First-principles data

| compound | system | theory | remark | energy of the substitutional C above the most stable state of C there [eV] | energy of the interstitial C above the most stable state of C there [eV] |
|---|---|---|---|---|---|
| C diffusion along the coincidence interface of Ir(111) with N-terminated wurtzite AlN(000-1) | matched at 4:3 surface cells, rotated by 30°, AlN strained by 1% and 1% | r²SCAN | this method missed its lab check; an idealized interface | 0.89 | 0.00 |
| C diffusion along the Σ11 (113)[1-10] symmetric tilt grain boundary in bcc Mo | - | r²SCAN | this method missed its lab check | 2.00 | 0.00 |